DFT results

1. S5Sn4Te3 (No. 160): GGA-PBEsol electronic density of states near the Fermi level (within about 0.4 eV) 0.265 states/eV per atom
2. NbSb2Ta (No. 44), (010) slab, slab thickness = 5.6 Å: PET-OMAD-S (machine-learned potential) surface energy per unit area 1.76 J/m2
3. Ge5Sn (P3m1), (11-20) surface, 6.2 Å film, hydrogen-capped: GGA-PBEsol film thickness t between the outermost non-hydrogen atom centers 4.308 Å, minimum pair distance r_min (H atoms omitted) 2.445 Å
4. AsBrCd2 (No. 160), point defect In_Cd (3-fold site), 1-in-14 replacement: GGA-PBEsol computed HOMO-LUMO gap 0.000 eV
5. MgMnZn2Cl8, sheet: PBE+U maximum site-projected spin moment 4.616 μ_B
6. Zn2TeSe (P-4m2), As substituting for Se, 1 in 8: GGA-PBE (remark: doubtful: it includes the strain energy of another functional's geometry) energy of substitution 1.66 eV
7. Ba2NbS6Ti (No. 164), (10-10) slab, slab thickness = 17.3 Å: GGA-PBE vacuum work function 3.39 eV
8. In2N5Sc3 (No. 12), point defect Pb_Sc (site 1 of 2), 1-in-9 replacement: GGA-PBEsol computed widest DOS gap near the Fermi level E_F 0.636 eV, computed HOMO-LUMO gap 0.000 eV
9. MgO2Zn, (11-20) film, film thickness ~8 Å, {110}-oriented with respect to the parent cubic axes, Ni in place of the outermost Mg: GGA-PBE E_vac − E_VBM 5.20 eV
10. PtCuSn2 (P-3m1): DFT-LDA E_f -0.35 eV/atom
11. S3SeSn2 (No. 12), sheet, 2-layer-thick film: rev-vdW-DF2 electron affinity (EA) 5.50 eV
12. S3Se4Sn4Te (No. 156), sheet, 2-layer-thick film: r2SCAN+D3(BJ) mean distance to the closest neighbouring atom 2.658 Å, thickness between the outermost atoms 9.729 Å, mean layer spacing 6.297 Å
13. C2SiZr (No. 160): SCAN reciprocal of the direction-averaged inverse hole effective mass 0.774 m_0
14. HfO8TiZr2 (No. 111), neutral point defect V_O (4-fold site), supercell of 24 atoms: HSE03 computed widest DOS gap near the Fermi level E_F 2.864 eV, computed HOMO-LUMO gap 1.647 eV
15. CoCuSn2 (No. 164), neutral point defect Sn_Cu, supercell of 36 atoms: GGA-PBEsol average nearest-neighbor outward relaxation at the defect site 0.128 Å, maximum atomic displacement in the host lattice 0.185 Å
16. ilmenite-type NaNbO3 (No. 148), (10-11) slab, slab thickness = 4.4 Å: GGA-PBEsol E_vac − E_VBM 6.52 eV
17. RuAl2 (I4/mmm), (110) surface, 17.7 Å film: WC vacuum work function 4.51 eV
18. FeMn (No. 221), (110) slab, slab thickness = 5.9 Å: GGA-PBEsol net spin moment 1.66 μ_B/atom
19. FeIP (No. 31), point defect Ge_P, 1-in-8 replacement: GGA-PBEsol lattice parameter a 3.521 Å, unit-cell parameter b 5.121 Å, length of lattice vector c 5.861 Å, ⟨d⟩ from the doped site to its 3 NNs 2.412 Å, ΔV/V (per-atom volumes) 1.390 %
20. Ge3Si2Sn3 (No. 8): GGA-PBE E_f 0.15 eV/atom
21. Hf3ZrO8 (Amm2), Sc substituting for Hf (site 1 of 2), 1 in 6: r²SCAN lattice parameter a 3.603 Å, unit-cell parameter b 7.200 Å, length of lattice vector c 10.32 Å, ⟨d⟩ from the doped site to its 4 NNs 2.095 Å, ΔV/V (per-atom volumes) 0.107 %
22. SSb4Se5, sheet: r²SCAN E_vac − E_VBM 5.85 eV
23. IrSn4 (No. 68), (001) slab, slab thickness = 12.6 Å: GGA-PBEsol surface energy per unit area 1.08 J/m2
24. MgPb4S6Sn (No. 10), (110) slab, slab thickness = 7.2 Å: GGA-PBE computed band gap 1.41 eV
25. AuGaLi2 (No. 216), (110) slab, slab thickness = 8.7 Å: WC electronic density of states near the Fermi level (within about 0.2 eV) 0.271 states/eV per atom
26. GaRu3 (No. 194), (0001) slab, slab thickness = 8.6 Å: LDA (VWN) electronic density of states near the Fermi level (within about 0.2 eV) 1.366 states/eV per atom
27. hcp Ir (P63/mmc), Ni substituting for Ir, 1 in 36: PET-OMat-S (machine-learned potential) energy of substitution -0.05 eV
28. CHfNNb (No. 160), (11-20) slab, slab thickness = 7.9 Å: rev-vdW-DF2 (remark: doubtful: it includes the strain energy of another functional's geometry) surface energy per unit area 3.44 J/m2
29. GdScSi2 (No. 38), (010) slab, slab thickness = 12.5 Å: r²SCAN electronic density of states near the Fermi level (within about 0.2 eV) 0.594 states/eV per atom, spin polarization near the Fermi level 14.55 %, maximum site-projected spin moment 7.271 μ_B
30. AlAs5Ga6P2 (No. 160): PET-OMAD-S (machine-learned potential) compression modulus 68 GPa
31. O4ScTa (No. 7): GGA-PBEsol E_f -3.28 eV/atom
32. NbS3SeSn (No. 8), point defect As_S (site 5 of 6), 1-in-18 replacement: r2SCAN+D3(BJ) lattice parameter a 13.51 Å, unit-cell parameter b 3.588 Å, length of lattice vector c 13.08 Å, mean shortest interatomic distance from the doping site 2.475 Å, ΔV/V (per-atom volumes) -0.504 %